DFT results

Within PBEsol, a (100)-oriented film of VO2 (vanadium dioxide) (≈11 Å thick, O → Se substitution at the outermost O sites) is found to have an average distance from each atom to its closest neighbor of 1.916 angstrom, a separation of the outermost nuclei along the surface normal of 12.48 angstrom and a first-neighbor distance from a substitutional site to the film's host atoms of 2.421 angstrom.